First-principles data

When a film of HfO2(100) [P42/nmc] on MnTiO3(01-12) [R-3] is calculated with r2SCAN+rVV10 with HSE06 band edges, the VBM of the film relative to the substrate is -1.67 eV and the CBM of the film relative to the substrate is 1.27 eV.
We ran r2SCAN+rVV10 on Na(110) on WSi-ended W5Si3(110) (W5Si3 structure) and found that its work of interfacial separation per unit area is 1.51 J m-2, its work of adhesion (capped at twice the metal surface energy) is 0.53 J m-2, its Young contact angle θ_Y is 0 degrees and its interface distance d_int is 2.28 angstrom.
When a film of HfZrO4(001) [P21] [ferroelectric hafnia (100)] on Ba2ZrS4(001) [I4/mmm] is calculated with r2SCAN+rVV10 with HSE06 band edges, the VBM of the film relative to the substrate is -2.09 eV and the CBM of the film relative to the substrate is 2.26 eV.
When the interface between Si0.9Al0.1O1.67N0.19 and 4H-SiC is calculated with r2SCAN with hybrid band edges (remark: a learned potential made the glass; this method failed a lab check: barrier for electrons), the conduction band offset (insulator relative to the semiconductor) is 2.73 eV.
When P21/m TiS3(001) on I4/mmm CaO2(001) is calculated with r2SCAN+rVV10, the interface separation energy is 0.39 J m-2, the shortest interatomic distance across the interface is 3.19 angstrom and the interfacial dipole shift is 0.11 eV.
We ran r2SCAN+rVV10 with HSE06 band edges on a film of Bi2Se3(0001) [R-3m] on Ba2HfS4(001) [I4/mmm] and found that its VBM of the film relative to the substrate is -0.48 eV.
When the Sr2TiO4(001) (K2NiF4 structure)/W(110) interface is calculated with r2SCAN+rVV10 (remark: the interface didn't stay intact; this method failed a lab check: a work of adhesion's change between two substrates), the work of interfacial separation per unit area is 1.44 J m-2, the work of adhesion (capped at twice the metal surface energy) is 1.44 J m-2 and the Young contact angle θ_Y is 129 degrees.
We ran r2SCAN meta-GGA on amorphous Si2Tb2O7 on monolayer WSe2 (remark: a learned potential made the glass; this method failed its lab check) and found that its volumetric mass density of the gate dielectric is 5.251 g/cc and its insulator ε_∞ is 2.980.
We ran r2SCAN+rVV10 with HSE06 band edges on P63/mmc MoS2(0001) on 4H SiC(0001)A (remark: this method missed its lab check) and found that its CBM of the film relative to the substrate is -0.87 eV.
When a film of SrTiO3(110) [Pm-3m] on AgAlO2(10-10) [P63/mmc] is calculated with r2SCAN+rVV10 with HSE06 band edges, the VBM of the film relative to the substrate is -1.72 eV and the CBM of the film relative to the substrate is -1.26 eV.
We ran r2SCAN+rVV10 on GaSe(0001) [P63/mmc] covered by GeS(100) [Pnma] and found that its interface separation energy is 0.28 J m-2, its shortest interatomic distance across the interface is 3.41 angstrom and its interfacial dipole shift is 0.09 eV.
We ran r2SCAN with HSE06 band edges on CoSi on InAlP2(110) (remark: this method failed a lab check: a barrier's change between two contacts on one III–V crystal; this method failed a lab check: a barrier's change between two nitrides or other such compounds on Si or Ge) and found that its electron barrier height is 1.10 eV and its hole barrier height is 1.13 eV.